DFT results

r2SCAN+U run on orthorhombic Gd3MoO7 in P212121, (011)-oriented surface, a half layer of O termination above O, O, 2 O, 2 O, 3 Gd, 2 Mo, 3 Gd, 2 O, 2 O, O, O, 2 O and 2 O, from the bulk band edges finished: ionization potential (IP) = 5.08 eV
DFT-HSE06 run on La3Au3Bi4 in I-43d, (100) surface, ending in half a plane of La2Au2 over 2 Bi, from the bulk band edges finished: E_vac − E_CBM = 3.33 eV
DFT-r2SCAN run on LiEu2IrO6 in P21/c, (011) surface, ending in half a plane of Li over O finished: electron work function = 3.68 eV
r2SCAN+rVV10 run on Bi2OS2 in C2/m, (100) surface, ending in S over Bi, from the bulk band edges finished: ionization potential (IP) = 5.42 eV